A dilute Cu dopant in Zr9C8 (P-31m, no. 162) was studied in r2SCAN, where its volume change per Cu solute atom equals 9.1 Å3.